CH3C(CH3)C(CH3)CH3(ads) on Ru(10-15)
functional: r2SCAN+rVV10//rev-vdW-DF2
remark: the same calculation in rev-vdW-DF2 missed its lab check on binding energies
harmonic free energy of adsorption at 10 Pa (200 °C): -0.96 eV
harmonic free energy of adsorption at 10 Pa (300 °C): -0.67 eV
harmonic free energy of adsorption at 10 Pa (400 °C): -0.38 eV

C2H6(ads) on Mo(321)
functional: optB88-vdW//rev-vdW-DF2
remark: the same calculation in rev-vdW-DF2 missed its lab check on binding energies
harmonic free energy of adsorption at 10 Pa (200 °C): 0.62 eV
harmonic free energy of adsorption at 10 Pa (300 °C): 0.82 eV
harmonic free energy of adsorption at 10 Pa (400 °C): 1.03 eV

SiO* on the Si-terminated hexagonal MoSi2(10-11) surface
functional: optB88-vdW//rev-vdW-DF2
remark: the same calculation in rev-vdW-DF2 missed its lab check on binding energies
harmonic free energy of adsorption at 10 Pa (200 °C): -1.39 eV
harmonic free energy of adsorption at 10 Pa (300 °C): -1.14 eV
harmonic free energy of adsorption at 10 Pa (400 °C): -0.89 eV